cubic diamond (carbon), substitutional Sc dopant | DD-RSH-CAM | distance from the Sc atom to its nearest neighbour, C (charge -1) 1.86 Å | displacement of the Sc atom from the lattice site (charge -1) 0.10 Å
wurtzite-type Al0.75Sc0.25N with boron substituted on 8.33% of the cation sites, (0001) film at -2% biaxial strain, one quasi-random Al32Sc12B4N48 cell | r2SCAN+rVV10 (remark: this method missed its lab check) | electromechanical coupling kt² 9.0 %
bare α-Al2O3(0001), ordered monolayer of the carboxylic acid C12H22O2 (R-COOH → RCOO* + H*, R = undec-10-enyl, H* on a surface anion), 2.56 molecules per nm², 1 per cell | r2SCAN+rVV10 on rev-vdW-DF2 geometries (remark: not checked against measurements) | reaction energy per molecule (from the uncoated surface and the gas, negative if favourable) -2.98 eV
the first intermediate in the aqueous cleavage of the Si-N bond of SiF3-NHSiH3 (a cluster model of silicon nitride) by HCl, 3 further explicit waters, etchant at 1 mol/L, its parts already together, associative path; at this point: adduct | B3LYP-D4/C-PCM | Si-N distance (bond to the leaving group) 1.723 Å | Si-O distance (new bond) 1.935 Å | angle between the new bond and the bond to the leaving group 88 degrees
interstitial hydrogen in amorphous indium gallium zinc oxide (In:Ga:Zn = 2:2:1), 168-atom sample no. 5 | r2SCAN + transition-state theory (remark: a learned potential made the glass; not checked against measurements) | ratio of the proton's diffusivity to the deuteron's (at 100 °C) 6.2 | ratio of the proton's diffusivity to the deuteron's (at 200 °C) 3.4 | ratio of the proton's diffusivity to the deuteron's (at 300 °C) 2.4 | ratio of the proton's diffusivity to the deuteron's (at 400 °C) 2.0
the gas-phase ion-pair formation e⁻ + Sb(NMe2)3 → Sb(NMe2)2⁺ + NMe2⁻ + e⁻ | PBE0-D3(BJ)//ωB97X-D3(BJ) (remark: not checked against measurements) | thermochemical threshold energy at 0 K 7.81 eV
amorphous InGaZnO_x (In/Ga/Zn molar ratio 1/1/2), Zn atom (bonded to 4 O; 3.29 Å from the defect) at interstitial H (charge +1; as a hydroxyl; nearest metals Ga at 2.4 Å, Zn at 2.6 Å, Zn at 2.8 Å, Ga at 2.8 Å and In at 3.0 Å) | r2SCAN (remark: not checked against measurements; a learned potential made the glass; without the cell's charged background, about 0.2 eV higher per unit of positive charge; with the core hole its sign may differ) | initial-state Zn 1s binding-energy shift (relative to its element's mean in the defect-free film) 0.01 eV | initial-state Zn 1s binding-energy shift (relative to the same atom without the defect) 0.07 eV
AlH3* on Rh(111) | rev-vdW-DF2 | zero-point energy change on adsorption 0.06 eV | net Bader charge on the adsorbate 0.91 e | work function change on adsorption (one adsorbate per 1.01 nm²) -0.05 eV | highest harmonic wavenumber of the adsorbate 1893 cm-1
wurtzite Al0.67Sc0.33N:Hf with 6.25% cation-site substitution and 2.08% of cation sites vacant for charge compensation, stress-free, one quasi-random Al28Sc16Hf3N48 cell | r2SCAN+rVV10 (remark: this method missed its lab check) | electromechanical coupling kt² 23.3 %
N on the Se sublattice in 2D Janus MoSSe (2H, free-standing monolayer) | r2SCAN+rVV10 (remark: not checked against measurements) | formation energy when neutral (from N2 gas and solid Se) 1.31 eV
Si3Ge (P-4m2) with P on 2.08% of the Si sites (7.5×10²⁰ cm⁻³), ordered alloy, periodic array of neutral dopants, site beside 4 Si, at the undoped r2SCAN lattice, site symmetry -42m, no spin-orbit coupling | LAK on r2SCAN geometries (remark: not checked against measurements; another form is close in energy, and other methods may prefer it) | band velocity relative to the undoped band's (corrected for the array's band folding, at the Fermi surface) 0.97 | spectral weight kept by the unfolded band (at the Fermi surface) 95 % | share of the band on P (at the Fermi surface) 5.2 % | share of the band on the replaced atom before doping (at the Fermi surface) 1.6 %
bare (10-10)-oriented AlN surface, ordered monolayer of the thiol C8H18S (R-SH → RS* + H*, R = octyl, H* on a surface anion), 3.24 molecules per nm², 1 per cell | r2SCAN+rVV10 on rev-vdW-DF2 geometries (remark: not checked against measurements) | reaction energy per molecule (from the uncoated surface and the gas, negative if favourable) -3.79 eV
HfO2 (polar orthorhombic, No. 29) doped with Y and Ta on 6.25% and 6.25% of the cation sites respectively, stress-free, one quasi-random Hf28Y2Ta2O64 cell, uniform polarization reversal with the polar and spacer layers swapping roles | r2SCAN (remark: not checked against measurements; another path to the same state is lower) | switching barrier 54.0 meV per formula unit
amorphous InGaZnO_x (In/Ga/Zn molar ratio 1/3/2), O atom (bonded to 2 Ga and 1 Zn at 1.81 to 2.02 Å) (the lower in coupling of 2 such), defect-free, quenched sample 5 | LAK on r2SCAN geometries (remark: such values missed their lab check; a learned potential made the glass) | quadrupole coupling C_Q of ¹⁷O 4.62 MHz
excess Ru atom dissolved in OSG (SiCOH) with 1 methyl : 3 Si, charge -1, Fermi level at mid-gap, mean over cells' lowest sites | HSE06 on r2SCAN geometries (remark: not checked against measurements; the glass is a bond-switching model) | solution energy (against a free Ru atom) 0.72 eV
reaction Ti(N(CH3)2)2Cl2* → Ti(N(CH3)2)2Cl* + Cl* on Al-terminated Al3Ti(110) | RPBE//rev-vdW-DF2 | activation barrier from the adsorbed reactant 0.40 eV | energy of the transition state relative to the gas-phase reactant 0.23 eV